reaction Ru(cymene)(chd)(g) + 69/4 O2(g) → Ru(s) + 16 CO2(g) + 17/2 H2(g) + 5/2 H2O(g), chd: 1,3-cyclohexadiene, cymene: p-cymene
functional: rev-vdW-DF2
remark: this method missed its lab check, putting depositions too far uphill
ZPE-uncorrected reaction energy (electronic energies only): -67.82 eV
Gibbs free energy change at 200 °C for gaseous reactants and products each at 1 bar: -73.85 eV
Gibbs free energy change at 300 °C for gaseous reactants and products each at 1 bar: -74.88 eV
Gibbs free energy change at 400 °C for gaseous reactants and products each at 1 bar: -75.93 eV